Computed values

r2SCAN+rVV10 run on free-standing Al2O3(001) (θ parent phase, C2/m, thickness of 6 cation layers), indexed on a 11.8 × 2.9 × 5.6 Å cell, 2×1 cell, with 2 × (O replaced by 2 F) on each face per 34 Å² cell (remark: not checked against measurements) finished: surface energy (mean of both faces, relative to the crystal and free HF and H2O at 0 K) = -0.64 J/m², energy relative to the bulk α (corundum, R-3c) phase and free HF and H2O at 0 K = -36.6 meV per cation, energy of the crystal that it was cut from relative to the bulk α (corundum, R-3c) phase = 76.9 meV per cation, energy change from the bare film (per O replaced by 2 F, taking up HF and giving off H2O, negative if favorable) = -3.590 eV, magnitude of the difference between its faces' vacuum levels = 0.00 eV, change in ionisation energy from the bare film (from the bulk band edge, mean of both faces) = 2.00 eV
r2SCAN+rVV10 run on initially clean rutile TiO2(110) with 1.7 adsorbed HF molecules per nm², 1.15 nm² cell (remark: a rebuilt layer, which a real surface needn't reach; sensitive to the slab's thickness) finished: mean Bader charge (added H bonded to 1 O) = 0.64 e, mean H-O bond length (added H bonded to 1 O) = 0.977 Å
ωB97X-D3(BJ) run on gaseous SnMe3(CH2Ph)⁻, doublet, anion of: (benzyl)trimethyltin (remark: the ion is at best metastable) finished: zero-point energy = 6.068 eV
HISS + one-dimensional multiphonon theory with HSE06 coupling run on 4H-silicon carbide [P63mc, no. 186], B dopant on a C site, on the quasi-cubic site of C, net spin 2 μB at charge +1 and 1 μB at charge 0 (remark: the carrier changes its orbital on the way; such values missed their lab check badly, and real capture can be far faster) finished: direct multiphonon capture cross-section at 300 K (hole capture at charge 0) = 1.2e-14 cm²
DFT (r2SCAN) run on amorphous indium-zinc oxide (1:3 In:Zn), Zn atom (bonded to 4 O; 2.49 Å from the defect) at interstitial H (charge +1; as a hydroxyl; nearest metals Zn at 2.5 Å, Zn at 2.5 Å, Zn at 2.5 Å, Zn at 2.6 Å and Zn at 2.7 Å) (remark: such values missed their lab check; a learned potential made the glass) finished: quadrupole coupling C_Q of ⁶⁷Zn = -22.9 MHz, field-gradient asymmetry η = 0.53
r2SCAN + dilute-defect thermodynamics with r2SCAN vibrations run on vanadium disilicide (VSi2) [P6222, no. 180], vanadium on the Si site (remark: not checked against measurements) finished: log10 of the equilibrium concentration per lattice site at 400 °C (stoichiometric crystal) = -14.8, log10 of the equilibrium concentration per lattice site at 400 °C (0.2 at.% excess Si) = -33.0, log10 of the equilibrium concentration per lattice site at 400 °C (0.2 at.% excess V) = -2.7
r2SCAN+rVV10 run on a shorted capacitor of tetragonal (P4mm) KNbO3 (001) between Pt(001) electrodes, 17 cation planes thick, ending in KO, fcc Pt strained to fit the film, abrupt single-domain model, planes counted from the interface that the polarization points away from (remark: not checked against measurements) finished: out-of-plane polar cation-anion offset in cation plane 7 = 0.06 Å, out-of-plane polar cation-anion offset in cation plane 8 = 0.11 Å, out-of-plane polar cation-anion offset in cation plane 9 = 0.06 Å, out-of-plane polar cation-anion offset in cation plane 10 = 0.11 Å, out-of-plane polar cation-anion offset in cation plane 11 = 0.06 Å, out-of-plane polar cation-anion offset in cation plane 12 = 0.11 Å
HSE06 on r2SCAN geometries run on SiO2 [P3121], α-quartz structure, in shear on (01-11) along [-12-1-3], other stresses relaxed (remark: the indices depend on the axes' setting, which may be turned 180° about c from the usual one; on a coarse k-mesh that may miss the band edges) finished: band gap (at r2SCAN's highest stress) = 6.10 eV
r2SCAN on r2SCAN+rVV10 geometries run on bare Mo(110) slab, C atom (in C2H6Al; bonded to 3 H and Al, and to Mo of the surface) of reacted AlMe2Cl (split into C2H6Al (on Mo) and Cl (on Mo)), coverage 0.89 per nm² (remark: other products may be lower) finished: Bader charge of C (ground state) = -0.77 e, Bader charge of C (with the core hole, counting its charge) = -1.39 e, adsorbate's gain of Bader electrons with the core hole (which overstates the charge transfer) = 0.67
CCSD(T) with measured sublimation enthalpies and rev-vdW-DF2's formation energy of the solid run on reaction Ti(N(CH3)2)2Cl2(g) + Al(CH3)3(g) + 3/2 H2(g) → TiAl(s) + 2 CH3NCH2(g) + 3 CH4(g) + 2 HCl(g) finished: reaction enthalpy at 298 K = 3.06 eV
r2SCAN + T-matrix and Boltzmann transport run on beta-silicon nitride [P63/m, no. 176], Mg dopant on a Si site, charge -2, no free-carrier scattering, 1e20 defects/cm³ (remark: this method missed its lab check on dopants that give free carriers; the defect's scattering is probably a little low; this method makes the pure crystal's conductivity far too high) finished: mean phonon-defect scattering rate (2 THz) = 0.66 ns⁻¹, mean phonon-defect scattering rate (3 THz) = 8.8 ns⁻¹, mean phonon-defect scattering rate (4 THz) = 14 ns⁻¹, mean phonon-defect scattering rate (6 THz) = 140 ns⁻¹, mean phonon-defect scattering rate (8 THz) = 170 ns⁻¹, mean phonon-defect scattering rate (12 THz) = 120 ns⁻¹
DFT (r2SCAN) run on baddeleyite (zirconium dioxide), vanadium dopant on a Zr site finished: local moment on the V atom (charge -2, in its PAW sphere) = 2.52 μB
DFT-PBEsol run on anatase TiO2 with 4 Al for Ti and 2 O vacancies in 8 formula units, lowest arrangement found, stress-free, space group P1, the ideal anatase cell's axes a ≤ b, single domain at 0 K and fixed strain (remark: the same calculation in r2SCAN+rVV10 missed its lab check; the anatase cell is probably only metastable; the anatase cell is partly reconstructed) finished: permittivity between fields of ±1 MV/cm (along b) = 17.9, polarization induced by 1 MV/cm (along b, in the stiffer sense) = 1.48 μC/cm², energy density stored at 1 MV/cm (along b, in the stiffer sense) = 0.74 J/cm³, polarization induced by 1 MV/cm (along b, in the softer sense) = 1.51 μC/cm², energy density stored at 1 MV/cm (along b, in the softer sense) = 0.75 J/cm³
HSE06 ΔSCF on r2SCAN+rVV10 geometries run on HfO2(-111) (monoclinic, hydroxylated, 2.3 terminal OH nm⁻² + 2.3 bridging OH nm⁻²), surface O atom (bonded to 4 Hf; 2.8 Å below the surface's top heavy atom; one of 6 alike) (remark: its lab check passed, but had no case like this) finished: core-level O 1s binding energy (from the vacuum level, calibrated to one measured line) = 535.54 eV, core-level O 1s binding-energy shift (relative to the substrate's own line) = 0.34 eV
ωB97X-D3(BJ) run on gaseous 4-MeOC6H4NH2⁻, doublet, in loosely held pieces, anion of: 4-methoxyaniline (remark: the ion is at best metastable) finished: Hirshfeld charge on the O atom = -0.41 e, Hirshfeld spin population on the O atom = 0.00
r2SCAN+rVV10 run on Si(110) with adsorbed H covering the rest of the surface, gain peak (mostly the Si-H stretch of SiH2 bonded to Ge and Si) in the infrared difference spectrum (after less before, reacting groups only, field normal to the surface, 20 cm-1 line width) of the step Si2H6(g) → Si2H5* + H* (at two bonded surface atoms (bare Ge and bare Ge)), 1.3 nm² cell (remark: the product may have lower forms) finished: harmonic wavenumber = 2161 cm-1
r2SCAN+rVV10//rev-vdW-DF2 run on surface-bound Ti(CH3)I3 on aluminum-terminated Al3Ti(110) (remark: the same calculation in rev-vdW-DF2 missed its lab check; may include the slab's own magnetism) finished: formation energy (against Ti(s), CH4(g), HI(g) and H2(g)) = -5.42 eV
rev-vdW-DF2 run on reaction Ru(dmpd)2* + O* → Ru(dmpd)* + CH3C(CH2)CHC(CH3)CH2O* on Ru(0001), dmpd: 2,4-dimethylpentadienyl (remark: this method missed its lab check; only an estimate, as no saddle converged) finished: activation barrier from the separately adsorbed reactants = 0.95 eV
optB88-vdW//r2SCAN+rVV10 run on bare Cu(111), reaction HfCl4 → HfCl3* + Cl* at a full inhibitor layer of butyl(dimethylamino)dimethylsilane (bound by SiMe2(nBu)(NMe2) → SiC8H20N* + ½ H2; 1.3 per nm²), 1.48 nm² cell (remark: not checked against measurements; the top may be a constrained point on the way into the layer) finished: transition-state energy (relative to the separated reactants) = -0.69 eV, shift of the transition-state energy by the inhibitor (inhibited less uninhibited surface, each at its best site) = 0.02 eV
ωB97M-V//PBE0-D3(BJ) run on gas-phase reaction As(OEt)3 → AsH(OEt)2 + MeCHO (remark: not checked against measurements) finished: reaction enthalpy at 298 K = 105.4 kJ/mol, Gibbs energy of reaction at 298 K and 1 bar = 53 kJ/mol, Gibbs energy of reaction at 500 K and 1 bar = 15 kJ/mol, Gibbs energy of reaction at 700 K and 1 bar = -23 kJ/mol
r2SCAN-D4/SMD//B3LYP-D4 run on Si–N bond cleavage by H3PO4 together with H3O⁺ in the silicon nitride cluster model Si(NH2)2(OH)-NHSiH3 in aqueous solution, 3 further explicit waters, etchant at 1 mol/L, its parts already together, associative path (remark: this method missed its lab check) finished: Gibbs energy of the reactant complex relative to the separated reactants (25 °C) = -39.6 kJ/mol, Gibbs energy of the first transition state relative to the separated reactants (Si-O forms, 25 °C) = -35.2 kJ/mol, Gibbs energy of the first intermediate relative to the separated reactants (adduct, 25 °C) = -100.5 kJ/mol, Gibbs energy of the second transition state relative to the separated reactants (H transfer, 25 °C) = -60.8 kJ/mol, Gibbs energy of the second intermediate relative to the separated reactants (adduct, 25 °C) = -72.9 kJ/mol, Gibbs energy of the third transition state relative to the separated reactants (H transfer, 25 °C) = -65.4 kJ/mol
r2SCAN+rVV10 run on unsupported 6-cation-layer Hf0.5Zr0.5O2 (100) slab cleaved from the antipolar Pbca phase, indexed on a 10.0 × 5.2 × 5.1 Å cell, Hf and Zr in alternate planes, with 1 × (O replaced by NH) on each face per 27 Å² cell (remark: not checked against measurements) finished: effective coordination number in cation layer 1 (counted from the surface, mean of both faces) = 5.0, effective coordination number in cation layer 2 (counted from the surface, mean of both faces) = 6.0, effective coordination number in cation layer 3 (counted from the surface, mean of both faces) = 6.8
transition-state theory with Eckart tunneling on PW6B95-D3(BJ)//ωB97X-D3(BJ) run on the gas-phase reaction HfI4 + cyclo[OSiH2OSiH2OSiH2] → Hf(OSiH2OSiH2OSiH2I)I3, second reactant: a molecular model of a siloxane ring of three Si; surface modeled: silica (remark: not checked against measurements) finished: log10 of the rate constant in cm³ molecule⁻¹ s⁻¹ (100 °C, high-pressure limit) = -21.9, log10 of the rate constant in cm³ molecule⁻¹ s⁻¹ (200 °C, high-pressure limit) = -20.4, log10 of the rate constant in cm³ molecule⁻¹ s⁻¹ (300 °C, high-pressure limit) = -19.4, log10 of the rate constant in cm³ molecule⁻¹ s⁻¹ (400 °C, high-pressure limit) = -18.6
DFT (r2SCAN) run on D023 Pd3Tl finished: lattice constant a = 4.139 Å, lattice constant c = 15.440 Å; vs measured: a = 4.117, c = 15.274 Å (D023)
optB88-vdW on rev-vdW-DF2 geometries run on adsorbate-free W(110) surface, ordered monolayer of the phosphonic acid C18H39O3P (R-PO(OH)2 → RPO3* + H2, R = octadecyl), 3.54 molecules per nm², 1 per cell (remark: this kind of calculation missed its lab check; such changes were mostly too negative; noisy by about 0.05 eV) finished: change in work function on coating = -1.54 eV
DFT (r2SCAN) run on amorphous In-Ga-Zn oxide (In:Ga:Zn = 2:1:1), O atom (bonded to 3 In and 1 Ga; 2.95 Å from the defect) at an O vacancy holding two H (charge +2; as one H on metal and a hydroxyl; the missing O was bonded to 4 In; nearest metals In at 2.0 Å, In at 2.3 Å, In at 2.4 Å, In at 2.7 Å and In at 3.6 Å) (remark: not checked against measurements; a learned potential made the glass; without the cell's charged background, about 0.2 eV higher per unit of positive charge; with the core hole its sign may differ) finished: initial-state O 1s binding-energy shift (relative to its element's mean in the defect-free film) = 0.41 eV, initial-state O 1s binding-energy shift (relative to the same atom without the defect) = 0.18 eV
LAK ΔSCF on r2SCAN geometries run on amorphous In-Ga-Zn oxide (In:Ga:Zn = 4:2:3), O atom (neighbours Ga at 1.84 Å (which has 4 O), Zn at 1.91 Å (4 O), In at 2.16 Å (5 O); 3.35 Å from the defect) at interstitial H (charge -1; as H on metal; nearest metals In at 1.8 Å, Zn at 2.3 Å, In at 2.8 Å, Zn at 3.0 Å and Zn at 3.1 Å) (remark: not checked against measurements; a learned potential made the glass; usually not the lowest form at this charge; without the cell's charged background, about 0.2 eV higher per unit of positive charge) finished: core-level O 1s binding-energy shift (relative to its element's mean in the defect-free film) = 0.61 eV
DFT (r2SCAN) run on amorphous InGaZnO4 of low density (5.24 g/cm³), In atom (bonded to 5 O; to 6 O without the defect; 2.49 Å from the defect) at an O vacancy (charge 0; the missing O was bonded to 2 In, 1 Ga and 1 Zn; nearest metals Ga at 1.6 Å, Zn at 1.7 Å, In at 2.5 Å, In at 3.2 Å and Ga at 3.8 Å) (remark: such values missed their lab check, which had only other elements; a learned potential made the glass) finished: quadrupole coupling C_Q of ¹¹⁵In = -254 MHz, field-gradient asymmetry η = 0.22
RPBE run on a Ge dangling bond (backed by three Ge) near the interface of SiO2 on Ge(001), 1.1 Å into the Ge from interface 2, total charge 0, reaction: Ge• + H2 → Ge-H + H (remark: one path at one site in one model; the end was held apart, and is no minimum; not checked against measurements) finished: energy of the final state relative to the neutral dangling bond alone and H2 in the gas = 1.84 eV
r2SCAN with HSE06 band edges run on hexagonal lanthana [P-3m1, no. 164], Mo dopant on a La site finished: highest stable charge = 3 e
DFT (LDA) run on parallel bilayer of SnSe2 on HfSe2 midway between AbC AbC and AbC BcA stacking, sites lettered from the bottom, anions in capitals, strained to a common lattice (remark: not checked against measurements) finished: energy relative to AbC AbC stacking = 28.39 meV per unit cell, interlayer spacing between the facing atomic planes = 3.018 Å, electrostatic potential step (vacuum above minus below) = -41.1 mV
r2SCAN-D4//ωB97X-D3(BJ) run on the gas-phase dissociative electron attachment e⁻ + PtF6 → PtF5⁻ + F (remark: not checked against measurements) finished: thermochemical threshold energy at 0 K = -2.29 eV